Within hybrid DFT (HSE06), SrNi2F6 [C2/m] is found to have a theoretical band gap of 6.4 eV.